According to hybrid DFT (HSE06), a vanadium-on-Si substitution adjacent to a P-on-Si substitution in 4H-SiC [P63mc] (4H polytype, charge +1, spin 1/2, on the quasi-cubic site of Si and the quasi-cubic site of Si, about C1 symmetry, nucleus: C with 3 Si at 1.87 to 1.88 Å and 1 V at 1.98 Å, 1.98 Å from the atom with the most spin) has an A_iso(¹³C) of -20.0 MHz, a dipolar ¹³C hyperfine coupling constant T (A∥ = a_iso + 2T) of 0.97 MHz, a Voronoi spin population of the atom of -0.013 electrons, a site-projected net spin of s character (PAW sphere) of -0.003 electrons and a p contribution to the site's PAW-sphere spin magnetisation of -0.018 electrons.
At the r²SCAN on HSE06 geometries level, the C–Al complex (C_i–Al_C) in diamond (C) (charge -2, spin 1/2, about Cs symmetry, nucleus: C with 4 C at 1.43 to 1.60 Å, 2.25 Å from the atom with the most spin, mean of 2 alike) (remark: in a test radical the isotropic part was over 25% off the all-electron value) shows an A_iso(¹³C) of 36.7 MHz and a dipolar ¹³C hyperfine coupling constant T (A∥ = a_iso + 2T) of 3.38 MHz.
At the hybrid DFT (HSE06) level, the In–C complex (In_Hf–C_O) in baddeleyite-type HfO2 (charge 0, spin 1/2, on the O site with 3 Hf at a mean 2.08 Å, about C1 symmetry, nucleus: C with 1 O at 1.45 Å, 1 In at 2.10 Å and 1 Hf at 2.24 Å, part of the defect and with the most spin) shows an A_iso(¹³C) of 100 MHz, a dipolar ¹³C hyperfine coupling constant T (A∥ = a_iso + 2T) of 67.6 MHz, a Voronoi spin population of the atom of 0.754 electrons, a site-projected net spin of s character (PAW sphere) of 0.027 electrons and a p contribution to the site's PAW-sphere spin magnetisation of 0.370 electrons.